Compound  Symmetry  measured  Functional  Result
HoOF (holmium oxyfluoride)  #166  HoOF (phase not stated): density = 8.4 g/cm³  r2SCAN  modulus of rigidity 74.4 GPa; elastic modulus 193 GPa; Poisson coefficient 0.30; ρ_calc 8.66 g/cm^3; bulk modulus 157 GPa; A^U 0.59
MgRuCuZn  #47  -  r2SCAN  V/N 14 Å^3/atom